formula & space group & method & remark & energy of mixing from Ga6NP2As3 and Al6NP2As3 in the Cm structure [meV/atom] \\
\hline
Al4Ga2NP2As3 & Cm, #8 & DFT (PBE) & doubtful: it includes the strain energy of another functional's geometry & 4.727 \\